Computed values

Within r²SCAN+rVV10, Zn₄B₆O₁₃ in I-43m, no. 217 is found to have a calculated band gap of 4.06 eV. Experiment gives it a band gap of 5.8 eV.
Within r2SCAN, Ni₆Ga₇ in R-3, no. 148 is found to have a calculated band gap of 0.00 eV.
Sr₂LaAlO₅ in Pna2₁, no. 33 was studied in r2SCAN, where its calculated band gap equals 4.63 eV.
Hg(NH2)F in Pmma was studied in HSE06+D3, where its calculated band gap equals 4.87 eV.
Li7Ge2 in Cmmm was studied in r2SCAN, where its calculated band gap equals 0.00 eV.
Within r2SCAN, Pt5HgAs in P4/mmm is found to have a calculated band gap of 0.00 eV.
Within HSE06, lead-tin yellow type I (Pb₂SnO₄) in P4₂/mbc, no. 135 is found to have a calculated band gap of 3.23 eV.
Ge2(BO3)I in P321 was studied in HSE06, where its calculated band gap equals 3.40 eV.
TlAuO₂ in Cmcm, no. 63 was studied in HSE06, where its calculated band gap equals 2.33 eV.
Within r²SCAN+rVV10, PbS in Pnma is found to have a calculated band gap of 1.11 eV. Experiment gives PbS (cubic, Fm-3m) a band gap of 0.41 eV (298 K).
Within DD-r²SCANH with spin-orbit coupling, LiBTe2 in I-42d is found to have a calculated band gap of 2.00 eV.
Ba2PI in R-3m was studied in G0W0 with spin-orbit coupling, where its calculated band gap equals 2.33 eV.